Computed values

| crystal | symmetry | case | method | formation enthalpy [eV/atom] |
|---|---|---|---|---|
| Ta$_{3}$VP$_{4}$ | Pmm2 | - | DFT (r2SCAN) | -0.97 |
| Y2GaSn | P21/m | - | DFT (r2SCAN) | -0.83 |
| Mn$_{3}$Al$_{3}$Ge | P4/nmm | - | DFT (r2SCAN) | -0.27 |
| BiGaTeO$_{6}$ | P312 | - | hybrid DFT (HSE06) | -1.34 |
| SrPtSi | P2$_{1}$3 | - | DFT (r2SCAN) | -1.09 |
| Pd$_{6}$BiAs$_{2}$ | P$\bar{6}$2m | - | DFT (r2SCAN) | -0.25 |
| Ti2AlO | P63/mmc | no spin | DFT (r2SCAN) | -1.60 |
| Cd2OHSCl | R-3m | - | HSE06+D3 | -0.98 |
| Cu3Ga4Se8 | I-4m2 | - | r2SCAN+rVV10 | -0.56 |
| Sr$_{2}$Ca$_{3}$Cr$_{2}$O$_{7}$ | Immm | - | DFT (r2SCAN) | -2.77 |
| YAl3S6 | P-31c | - | DFT (r2SCAN) | -1.52 |
| ScSb5O14 | P-1 | - | DFT (r2SCAN) | -1.76 |
| CuSc$_{12}$Ti$_{12}$N$_{20}$ | Pm | no spin | DFT (r2SCAN) | -1.80 |
| Zr$_{8}$Pb$_{3}$C$_{7}$ | P$\bar{3}$m1 | - | DFT (r2SCAN) | -0.82 |
| Zr$_{2}$In$_{5}$Te$_{2}$ | I4/mmm | no spin | r2SCAN+rVV10 | -0.41 |
| BaCuScTe$_{2}$S | Cmcm | - | HSE06+D3 | -1.57 |
| Fe$_{2}$Co$_{3}$ | I4/mmm | - | DFT (r2SCAN) | -0.18 |
| AuLa3N | Pnma | - | DFT (r2SCAN) | -1.03 |
| Pt2CuGa | Pmmn | - | DFT (r2SCAN) | -0.48 |
| Ba2Y2Ni4Ir3H2 | C2/m | - | DFT (r2SCAN) | -0.35 |
| Sc$_{3}$BO$_{6}$ | Pnma | - | hybrid DFT (HSE06) | -3.43 |
| NaBC | P6$_{3}$/mmc | - | DFT (r2SCAN) | -0.12 |
| ZrTaVCo$_{3}$Sn$_{2}$Bi | Cm | - | DFT (r2SCAN) | -0.21 |
| YMnO3 | P63cm | - | r2SCAN+U | -3.05 |